Crystal; Space group; System; Theory; Remark; Result
copper; Fm-3m, cubic; interstitial-substitutional O-S pair (S on the Cu site), 108-atom host supercell, defects separated by 2.64 Å, no host atom adjacent to both, 5 copper atoms next to the oxygen; PBEsol on rescaled r²SCAN geometries; not checked against measurements; E_bind (> 0 attractive, < 0 repulsive) 0.182 eV
Zn (single atom) / free-standing pristine 1L 1H-WS2; -; -; HSE06+rVV10 on r²SCAN+rVV10 geometries; the same calculation in r2SCAN+rVV10 missed its lab check; "E_ads at the most favorable site, referenced to the isolated atom, positive for binding 0.19 eV; ΔETS for atom permeation, referenced to the gas-phase atom 6.14 eV"